Computed values

a Si dangling bond (backed by two N and one O) with added O near the interface of Si4O5N2 on Si(001) (4.1 Å into the amorphous Si4O5N2 from interface 1) was studied in TASK (remark: one site in one model; shallow levels aren't counted; a lower structure may be missing; the passivant also bonds to other atoms; its rebonding leaves an atom further out short of a bond), where its stable charge with the Fermi level at the VBM of Si equals 0.00 e and its stable charge with the Fermi level at the CBM of Si equals -1 e.

a Si vacancy near the SiO2/Si(111) interface (0.9 Å into the Si from interface 1, at a site bonded to 1 O + 3 Si) was studied in HISS (remark: one site in one model; shallow levels aren't counted; includes a wider rearrangement of the stack; the carrier is trapped on other atoms nearby; its rebonding leaves an atom further out short of a bond; a broken-symmetry spin state), where its stable charge with the Fermi level at the VBM of Si equals 0.00 e.

Within HISS, interstitial H near the Si3N4/Si(111) interface (0.1 Å into the amorphous Si3N4 from interface 2, bonded to 1 N at charge +1, bonded to 1 Si at charge -1) (remark: one site in one model; shallow levels aren't counted) is found to have a stable charge with the Fermi level at the VBM of Si of 1 e and a stable charge with the Fermi level at the CBM of Si of -1 e.